Relaxed structures from a DFT study of TaCl5 adsorbed on Si-terminated TaSi2(10-12) precovered with 6.5 CH3 per nm²

They can include metastable forms and reference structures, such as a clean host or a free molecule. Learned potentials proposed many of the starting structures, and made any amorphous part.

A slab (C10Cl5H30Si60Ta28), relaxed in rev-vdW-DF2 with the first 45 atoms held:
133
Lattice="14.3049 0 0 -4.6427 10.6756 0 0 0 27.5" pbc="T T F"
Si 10.787 1.638 6
Si 6.519 2.264 6.038
Si -0.298 5.197 6
Si 9.74 5.822 6.038
Si 2.923 8.755 6
Si -1.344 9.381 6.038
Si 13.721 0.529 6.488
Si 2.636 4.087 6.488
Si 5.857 7.646 6.488
Ta 8.317 0.564 6.88
Si 4.068 1.101 6.86
Ta 11.538 4.123 6.88
Si 7.289 4.66 6.86
Ta 0.454 7.681 6.88
Si 10.509 8.218 6.86
Ta 0.257 3.004 7.31
Ta 3.478 6.563 7.31
Ta 6.698 10.121 7.31
Ta 1.67 0.107 7.74
Ta 4.891 3.665 7.74
Ta 8.112 7.224 7.74
Si 9.069 3.049 7.759
Si -2.015 6.607 7.759
Si 1.205 10.166 7.759
Si 12.182 1.921 8.132
Si 1.098 5.48 8.132
Si 4.319 9.038 8.132
Si 6.761 2.045 8.581
Si 2.493 2.671 8.62
Si 9.981 5.604 8.581
Si 5.714 6.229 8.62
Si -1.103 9.162 8.581
Si 8.935 9.788 8.62
Si 9.695 0.936 9.069
Si -1.389 4.494 9.069
Si 1.831 8.053 9.069
Si 0.042 1.508 9.442
Si 3.263 5.067 9.442
Si 6.483 8.625 9.442
Ta 4.291 0.971 9.461
Ta 7.512 4.53 9.461
Ta 10.733 8.088 9.461
Ta 10.536 3.411 9.891
Ta -0.548 6.97 9.891
Ta 2.672 10.528 9.891
Ta 11.951 0.523 10.308
Ta 0.878 4.09 10.267
Si 8.261 7.016 10.312
Ta 4.104 7.623 10.32
Si -2.772 10.562 10.341
Si 5.054 3.457 10.365
Si 8.165 2.327 10.71
Si 11.387 5.875 10.666
Si 0.304 9.427 10.69
Si 2.675 2.389 11.149
Si 1.697 6.659 11.154
Si 9.129 9.571 11.215
Si 4.896 10.254 11.172
Si 12.774 3.068 11.262
Si 5.93 6.012 11.356
Si 5.72 1.324 11.638
Si 8.831 4.953 11.763
Si -2.167 8.477 11.814
Ta 6.737 8.595 11.932
Ta 0.279 1.374 11.976
Ta 3.443 5 11.976
Si 10.377 1.922 12.149
Si -0.761 5.44 12.12
Si 2.495 9.003 12.108
Ta 9.797 7.348 12.341
Ta 3.387 0.211 12.53
Ta 6.483 3.742 12.56
Si 1.072 3.701 12.799
Ta 11.116 4.48 12.783
Ta 0.11 7.938 12.776
Ta 7.914 0.899 12.929
Si 4.466 7.781 12.903
Si 12.062 0.372 12.976
Si -3.715 9.873 13.123
Si 3.907 2.86 13.171
Si 7.475 6.509 13.328
Si 8.891 3.233 13.494
Si -2.207 6.731 13.683
Si 1.087 10.05 13.734
Si 1.167 5.731 13.792
Si 5.296 9.975 13.78
H 3.904 5.416 14.066
H 11.697 2.976 14.178
Si -0.644 1.653 14.346
C 4.087 6.518 14.268
H 9.613 7.812 14.44
H -1.173 4.112 14.54
C 9.885 8.905 14.602
C 12.609 3.178 14.797
Ta 5.304 1.591 14.851
H 4.98 6.464 14.905
H 3.252 6.872 14.884
H 0.271 7.818 14.941
H 8.938 9.365 14.917
H 10.435 4.754 14.986
Cl 3.186 0.073 15.072
Cl 6.314 3.861 15.091
C 9.622 3.985 15.086
C 0.922 8.723 15.139
C 7.438 6.694 15.246
Cl 7.71 1.08 15.426
Cl 3.249 3.08 15.384
H 7.36 7.773 15.421
H -3.715 8.869 15.442
H 1.903 8.345 15.454
H 8.813 4.496 15.617
C -2.166 6.884 15.605
H 10.01 3.175 15.718
C 1.179 5.479 15.707
H 8.39 6.363 15.684
C 5.591 9.8 15.667
H 12.276 3.233 15.844
H 6.634 6.198 15.8
H 6.617 9.468 15.874
H 0.708 4.516 15.955
H -1.49 6.106 15.99
H 11.144 6.7 16.039
H -1.801 7.858 15.966
H 0.417 9.211 15.983
H 0.636 0.286 16.105
C -0.12 1.075 16.073
H 2.206 5.442 16.095
H 4.888 9.089 16.128
H 10.087 0.099 16.154
H 0.65 6.28 16.237
H 0.318 1.962 16.561
H 13.305 0.772 16.665
Cl 5.208 1.371 17.245

A slab (C10Cl5H30Si60Ta28, net moment 0.3 μB), relaxed in rev-vdW-DF2 with the first 45 atoms held:
133
Lattice="14.3049 0 0 -4.6427 10.6756 0 0 0 27.5" pbc="T T F"
Si 10.787 1.638 6
Si 6.519 2.264 6.038
Si -0.298 5.197 6
Si 9.74 5.822 6.038
Si 2.923 8.755 6
Si -1.344 9.381 6.038
Si 13.721 0.529 6.488
Si 2.636 4.087 6.488
Si 5.857 7.646 6.488
Ta 8.317 0.564 6.88
Si 4.068 1.101 6.86
Ta 11.538 4.123 6.88
Si 7.289 4.66 6.86
Ta 0.454 7.681 6.88
Si 10.509 8.218 6.86
Ta 0.257 3.004 7.31
Ta 3.478 6.563 7.31
Ta 6.698 10.121 7.31
Ta 1.67 0.107 7.74
Ta 4.891 3.665 7.74
Ta 8.112 7.224 7.74
Si 9.069 3.049 7.759
Si -2.015 6.607 7.759
Si 1.205 10.166 7.759
Si 12.182 1.921 8.132
Si 1.098 5.48 8.132
Si 4.319 9.038 8.132
Si 6.761 2.045 8.581
Si 2.493 2.671 8.62
Si 9.981 5.604 8.581
Si 5.714 6.229 8.62
Si -1.103 9.162 8.581
Si 8.935 9.788 8.62
Si 9.695 0.936 9.069
Si -1.389 4.494 9.069
Si 1.831 8.053 9.069
Si 0.042 1.508 9.442
Si 3.263 5.067 9.442
Si 6.483 8.625 9.442
Ta 4.291 0.971 9.461
Ta 7.512 4.53 9.461
Ta 10.733 8.088 9.461
Ta 10.536 3.411 9.891
Ta -0.548 6.97 9.891
Ta 2.672 10.528 9.891
Si 5.058 3.452 10.316
Ta 0.875 4.089 10.277
Si 8.269 7.012 10.306
Ta 4.08 7.622 10.261
Si -2.831 10.582 10.323
Ta 11.962 0.538 10.393
Si 8.137 2.331 10.68
Si 11.401 5.866 10.699
Si 0.308 9.435 10.686
Si 12.798 3.125 11.108
Si 1.694 6.645 11.13
Si 2.704 2.467 11.229
Si 4.943 10.218 11.178
Si 5.909 6.019 11.268
Si 9.073 9.626 11.415
Si 5.647 1.375 11.769
Si 8.875 4.918 11.794
Si -2.227 8.502 11.791
Ta 0.304 1.476 11.957
Ta 3.47 4.97 11.973
Ta 6.666 8.485 11.984
Si 10.272 1.893 12.062
Si -0.72 5.47 12.14
Si 2.513 8.996 12.162
Ta 9.737 7.333 12.349
Ta 3.309 0.254 12.387
Ta 6.533 3.795 12.407
Ta 7.917 0.831 12.776
Si 1.153 4.013 12.845
Ta 11.215 4.348 12.815
Ta 0.079 7.956 12.785
Si 4.261 7.353 12.85
Si 12.31 1.306 13.204
Si 4.14 2.788 13.203
Si 7.376 6.339 13.23
Si -3.693 9.982 13.287
Si 0.975 10.284 13.545
Si 8.852 3.131 13.565
Si -2.27 6.745 13.572
Si 1.962 6.371 13.748
Si 4.824 9.551 13.733
Si -0.852 3.345 13.942
H 3.032 0.752 14.542
H 6.219 4.255 14.515
C 3.356 1.832 14.688
C 6.604 5.317 14.675
C 11.852 0.62 14.927
H 7.6 0.832 14.877
H 10.855 4.39 14.887
H -0.184 7.908 14.858
H 7.196 10.196 14.926
C 6.547 0.397 15.027
H 2.428 2.345 14.983
C 9.845 3.859 15.036
H 5.703 5.851 15.018
C -1.23 7.457 15.022
C -4.092 9.65 15.13
H 10.853 0.968 15.228
H 9.126 9.612 15.261
H 5.989 1.225 15.479
H 4.044 1.785 15.543
H 7.316 5.221 15.504
H -3.679 8.689 15.47
H 9.278 4.631 15.572
C 2.29 5.995 15.599
H -1.75 8.247 15.577
C 4.767 9.128 15.614
H 12.589 0.948 15.674
H 10.106 3.047 15.732
H 2.843 5.052 15.728
H -1.015 6.622 15.705
C -0.493 3.252 15.816
H 2.087 10.29 15.777
H -3.689 10.465 15.752
H 5.516 8.362 15.866
H 3.771 8.739 15.877
H 2.888 6.808 16.041
H 0.169 2.409 16.07
H 0.003 4.18 16.138
H 1.347 5.935 16.164
H 4.96 10.016 16.233
H 12.882 3.149 16.395
Cl 8.025 7.556 17.05
Cl 10.931 6.292 17.572
Cl -2.411 9.299 18.262
Ta 9.834 8.228 18.355
Cl 8.828 10.333 18.495
Cl 9.479 7.546 20.471

A slab (C10Cl5H30Si60Ta28, net moment 0.3 μB), relaxed in rev-vdW-DF2 with the first 45 atoms held:
133
Lattice="14.3049 0 0 -4.6427 10.6756 0 0 0 27.5" pbc="T T F"
Si 10.787 1.638 6
Si 6.519 2.264 6.038
Si -0.298 5.197 6
Si 9.74 5.822 6.038
Si 2.923 8.755 6
Si -1.344 9.381 6.038
Si 13.721 0.529 6.488
Si 2.636 4.087 6.488
Si 5.857 7.646 6.488
Ta 8.317 0.564 6.88
Si 4.068 1.101 6.86
Ta 11.538 4.123 6.88
Si 7.289 4.66 6.86
Ta 0.454 7.681 6.88
Si 10.509 8.218 6.86
Ta 0.257 3.004 7.31
Ta 3.478 6.563 7.31
Ta 6.698 10.121 7.31
Ta 1.67 0.107 7.74
Ta 4.891 3.665 7.74
Ta 8.112 7.224 7.74
Si 9.069 3.049 7.759
Si -2.015 6.607 7.759
Si 1.205 10.166 7.759
Si 12.182 1.921 8.132
Si 1.098 5.48 8.132
Si 4.319 9.038 8.132
Si 6.761 2.045 8.581
Si 2.493 2.671 8.62
Si 9.981 5.604 8.581
Si 5.714 6.229 8.62
Si -1.103 9.162 8.581
Si 8.935 9.788 8.62
Si 9.695 0.936 9.069
Si -1.389 4.494 9.069
Si 1.831 8.053 9.069
Si 0.042 1.508 9.442
Si 3.263 5.067 9.442
Si 6.483 8.625 9.442
Ta 4.291 0.971 9.461
Ta 7.512 4.53 9.461
Ta 10.733 8.088 9.461
Ta 10.536 3.411 9.891
Ta -0.548 6.97 9.891
Ta 2.672 10.528 9.891
Si 5.062 3.467 10.313
Ta 0.877 4.092 10.281
Si 8.27 7.013 10.306
Ta 4.079 7.622 10.261
Si -2.837 10.576 10.297
Ta 11.959 0.532 10.394
Si 8.139 2.326 10.676
Si 11.401 5.864 10.698
Si 0.317 9.431 10.678
Si 12.806 3.118 11.104
Si 1.69 6.645 11.13
Si 4.936 10.216 11.18
Si 2.71 2.49 11.265
Si 5.912 6.026 11.263
Si 9.069 9.628 11.433
Si 5.642 1.387 11.774
Si 8.88 4.92 11.79
Si -2.237 8.491 11.793
Ta 0.335 1.476 11.97
Ta 3.483 4.984 11.964
Ta 6.663 8.489 11.99
Si 10.274 1.888 12.06
Si -0.719 5.471 12.135
Si 2.5 9.006 12.175
Ta 3.3 0.241 12.311
Ta 6.537 3.802 12.392
Ta 9.733 7.33 12.352
Ta 7.907 0.836 12.779
Ta 11.219 4.341 12.811
Ta 0.073 7.962 12.782
Si 1.159 4.03 12.856
Si 4.26 7.361 12.85
Si 12.323 1.252 13.181
Si 7.372 6.333 13.228
Si 4.144 2.809 13.26
Si -3.666 9.976 13.282
Si 0.926 10.31 13.548
Si 8.856 3.132 13.557
Si -2.268 6.732 13.569
Si 1.97 6.395 13.746
Si 4.805 9.558 13.737
Si -0.854 3.315 13.928
H 6.219 4.241 14.496
C 6.602 5.302 14.669
C 11.876 0.558 14.905
H 7.566 0.861 14.877
H 10.86 4.377 14.885
H -0.216 7.932 14.866
H 7.306 10.136 14.93
C 6.509 0.434 15.019
C 9.853 3.84 15.032
H 5.702 5.832 15.018
C -1.243 7.44 15.03
C 3.598 2.417 15.07
H 10.848 0.841 15.176
H 2.562 2.767 15.198
C -3.906 9.673 15.158
H 3.629 1.349 15.334
H 10.378 8.605 15.421
H 5.945 1.265 15.459
H 7.317 5.2 15.496
H 9.453 10.129 15.474
H 9.287 4.603 15.584
C 2.292 6.049 15.602
H -1.792 8.2 15.598
C 4.734 9.132 15.615
H 12.562 0.964 15.663
H 10.118 3.017 15.713
H -1 6.599 15.696
H -3.09 10.174 15.702
H 4.239 2.967 15.78
C -0.494 3.205 15.801
H 3.007 5.227 15.752
H 2.035 10.33 15.777
H 5.457 8.342 15.867
H 3.726 8.775 15.874
H 0.183 2.372 16.046
H -0.012 4.139 16.131
H 1.353 5.796 16.12
H 2.696 6.954 16.08
H 4.953 10.012 16.238
H 12.883 3.087 16.382
Cl 8.016 7.638 16.918
Cl 10.845 6.26 17.569
Ta 9.761 8.203 18.352
Cl -2.457 9.216 18.393
Cl 8.805 10.331 18.515
Cl 9.271 7.463 20.422

A slab (C10Cl5H30Si60Ta28), relaxed in rev-vdW-DF2 with the first 45 atoms held:
133
Lattice="14.3049 0 0 -4.6427 10.6756 0 0 0 27.5" pbc="T T F"
Si 10.787 1.638 6
Si 6.519 2.264 6.038
Si -0.298 5.197 6
Si 9.74 5.822 6.038
Si 2.923 8.755 6
Si -1.344 9.381 6.038
Si 13.721 0.529 6.488
Si 2.636 4.087 6.488
Si 5.857 7.646 6.488
Ta 8.317 0.564 6.88
Si 4.068 1.101 6.86
Ta 11.538 4.123 6.88
Si 7.289 4.66 6.86
Ta 0.454 7.681 6.88
Si 10.509 8.218 6.86
Ta 0.257 3.004 7.31
Ta 3.478 6.563 7.31
Ta 6.698 10.121 7.31
Ta 1.67 0.107 7.74
Ta 4.891 3.665 7.74
Ta 8.112 7.224 7.74
Si 9.069 3.049 7.759
Si -2.015 6.607 7.759
Si 1.205 10.166 7.759
Si 12.182 1.921 8.132
Si 1.098 5.48 8.132
Si 4.319 9.038 8.132
Si 6.761 2.045 8.581
Si 2.493 2.671 8.62
Si 9.981 5.604 8.581
Si 5.714 6.229 8.62
Si -1.103 9.162 8.581
Si 8.935 9.788 8.62
Si 9.695 0.936 9.069
Si -1.389 4.494 9.069
Si 1.831 8.053 9.069
Si 0.042 1.508 9.442
Si 3.263 5.067 9.442
Si 6.483 8.625 9.442
Ta 4.291 0.971 9.461
Ta 7.512 4.53 9.461
Ta 10.733 8.088 9.461
Ta 10.536 3.411 9.891
Ta -0.548 6.97 9.891
Ta 2.672 10.528 9.891
Ta 11.952 0.504 10.309
Si 5.065 3.456 10.294
Si 8.289 7.015 10.31
Ta 4.076 7.647 10.269
Si -2.811 10.542 10.3
Ta 0.865 4.062 10.38
Si 8.129 2.304 10.698
Si 11.4 5.873 10.661
Si 0.298 9.426 10.701
Si 1.703 6.662 11.107
Si 4.944 10.196 11.129
Si 12.817 3.081 11.167
Si 5.949 6.065 11.229
Si 9.14 9.547 11.219
Si 2.681 2.482 11.335
Si 5.639 1.397 11.821
Si 8.822 4.972 11.799
Si -2.18 8.461 11.832
Ta 3.562 5.034 11.892
Ta 0.27 1.311 11.985
Ta 6.737 8.53 11.983
Si 2.516 9.019 12.02
Si 10.246 1.933 12.081
Si -0.763 5.463 12.132
Ta 6.531 3.822 12.35
Ta 3.306 0.226 12.37
Ta 9.818 7.303 12.378
Ta 11.114 4.386 12.707
Ta 7.949 0.837 12.891
Si 4.356 7.58 12.892
Ta 0.183 7.935 12.884
Si 1.268 4.267 12.988
Si 12.333 2.011 13.257
Si 4.209 2.965 13.3
Si 7.453 6.468 13.399
Si -3.67 9.827 13.36
Si 8.806 3.235 13.641
Si 2.268 6.439 13.556
Si 5.304 9.991 13.598
Si 7.962 10.33 13.608
Si 0.835 10.376 13.633
Si -2.211 6.617 13.692
H 6.176 4.31 14.398
H 3.148 0.74 14.55
C 6.383 5.41 14.591
H 9.693 7.579 14.583
H 0.75 2.43 14.719
C 0.866 3.527 14.696
H 5.384 5.851 14.701
C 8.794 6.941 14.759
C 4.141 0.314 14.87
C 11.935 2.923 14.898
H 11.567 3.987 14.856
Ta 2.561 8.938 14.886
H -0.06 4 15.039
C 4.093 3.193 15.21
C -3.343 9.639 15.248
Cl 7.573 0.742 15.362
H 11.136 2.345 15.376
H 1.662 3.817 15.392
H 3.943 4.267 15.366
H 9.127 6.092 15.358
H 8.143 7.592 15.366
Cl 0.239 8.006 15.353
H -2.372 9.143 15.366
H 4.606 1.091 15.475
H -0.715 10.131 15.511
C 8.011 10.491 15.54
H 12.793 2.967 15.578
C 8.877 3.503 15.552
H 6.879 5.374 15.572
C -2.206 6.374 15.605
H 3.286 2.65 15.712
H 5.044 2.919 15.695
Cl 2.81 6.43 15.734
Cl 5.046 9.14 15.712
H -3.274 10.629 15.723
H 13.476 0.481 15.838
H 10.215 9.052 15.793
H 11.713 0.237 15.921
H 9.477 4.359 15.88
H -1.329 5.775 15.891
H 11.191 5.83 15.903
H 9.303 2.601 16.01
H 7.862 3.601 15.958
H 8.154 9.523 16.037
H -2.174 7.301 16.188
Cl 2.294 9.158 17.311

A slab (C10H30Si60Ta27), relaxed in rev-vdW-DF2 with the first 45 atoms held:
127
Lattice="14.3049 0 0 -4.6427 10.6756 0 0 0 27.5" pbc="T T F"
Si 10.787 1.638 6
Si 6.519 2.264 6.038
Si -0.298 5.197 6
Si 9.74 5.822 6.038
Si 2.923 8.755 6
Si -1.344 9.381 6.038
Si 13.721 0.529 6.488
Si 2.636 4.087 6.488
Si 5.857 7.646 6.488
Ta 8.317 0.564 6.88
Si 4.068 1.101 6.86
Ta 11.538 4.123 6.88
Si 7.289 4.66 6.86
Ta 0.454 7.681 6.88
Si 10.509 8.218 6.86
Ta 0.257 3.004 7.31
Ta 3.478 6.563 7.31
Ta 6.698 10.121 7.31
Ta 1.67 0.107 7.74
Ta 4.891 3.665 7.74
Ta 8.112 7.224 7.74
Si 9.069 3.049 7.759
Si -2.015 6.607 7.759
Si 1.205 10.166 7.759
Si 12.182 1.921 8.132
Si 1.098 5.48 8.132
Si 4.319 9.038 8.132
Si 6.761 2.045 8.581
Si 2.493 2.671 8.62
Si 9.981 5.604 8.581
Si 5.714 6.229 8.62
Si -1.103 9.162 8.581
Si 8.935 9.788 8.62
Si 9.695 0.936 9.069
Si -1.389 4.494 9.069
Si 1.831 8.053 9.069
Si 0.042 1.508 9.442
Si 3.263 5.067 9.442
Si 6.483 8.625 9.442
Ta 4.291 0.971 9.461
Ta 7.512 4.53 9.461
Ta 10.733 8.088 9.461
Ta 10.536 3.411 9.891
Ta -0.548 6.97 9.891
Ta 2.672 10.528 9.891
Si 5.059 3.452 10.315
Ta 0.876 4.09 10.276
Si 8.27 7.013 10.305
Ta 4.079 7.622 10.262
Si -2.829 10.582 10.323
Ta 11.962 0.534 10.392
Si 8.138 2.33 10.681
Si 11.401 5.868 10.697
Si 0.306 9.434 10.688
Si 12.8 3.123 11.106
Si 1.691 6.644 11.129
Si 2.707 2.468 11.229
Si 4.941 10.215 11.172
Si 5.907 6.02 11.269
Si 9.076 9.63 11.421
Si 5.648 1.373 11.77
Si 8.876 4.919 11.789
Si -2.227 8.504 11.791
Ta 0.309 1.478 11.955
Ta 3.472 4.971 11.972
Ta 6.667 8.488 11.985
Si 10.277 1.887 12.063
Si -0.721 5.47 12.138
Si 2.509 8.995 12.158
Ta 9.736 7.336 12.35
Ta 3.305 0.255 12.392
Ta 6.534 3.796 12.407
Ta 7.92 0.826 12.778
Si 1.153 4.016 12.844
Ta 11.211 4.347 12.807
Ta 0.075 7.953 12.79
Si 4.258 7.361 12.85
Si 12.318 1.255 13.183
Si 4.147 2.792 13.2
Si 7.381 6.341 13.223
Si -3.7 9.986 13.307
Si 0.973 10.279 13.546
Si 8.853 3.128 13.556
Si -2.284 6.739 13.567
Si 1.969 6.377 13.744
Si 4.845 9.558 13.731
Si -0.862 3.32 13.907
H 3.022 0.774 14.549
H 6.234 4.277 14.538
C 3.364 1.847 14.693
C 6.611 5.342 14.689
C 11.893 0.571 14.917
H 7.603 0.83 14.877
H 10.861 4.372 14.884
H -0.209 7.895 14.881
H 7.297 10.15 14.927
C 6.555 0.383 15.029
H 2.447 2.376 14.993
C 9.853 3.84 15.037
H 5.708 5.877 15.023
C -1.229 7.39 15.042
H 10.879 0.878 15.212
C -4.09 9.728 15.171
H 9.266 9.193 15.313
H 5.995 1.202 15.496
H 4.061 1.794 15.542
H 7.325 5.256 15.52
H 9.276 4.598 15.583
C 2.31 5.993 15.595
C 4.811 9.117 15.615
H 0.479 0.036 15.66
H 12.615 0.951 15.654
H 10.115 3.013 15.715
H 2.952 5.106 15.708
H -0.968 6.516 15.658
H -1.767 8.122 15.654
H -3.303 9.155 15.676
C -0.502 3.249 15.789
H 5.582 8.366 15.849
H 2.108 10.267 15.768
H 3.83 8.697 15.884
H 0.217 2.457 16.048
H -0.068 4.21 16.105
H 1.371 5.822 16.143
H 2.816 6.851 16.066
H 4.984 10.004 16.241
H 12.88 3.088 16.367
